First-principles data

diamond cubic silicon, (S_Si + Al_Si) complex, charge 0, spin 1/2, about Cs symmetry, nucleus: Si with 3 Si at 2.32 Å, with the most spin
functional: DD-PBE0 on HSE06 geometries
remark: the isotropic part lacks core polarization
isotropic ²⁹Si hyperfine coupling a: -108 MHz
axial ²⁹Si hyperfine coupling b (A∥ = a + 2b): -36.2 MHz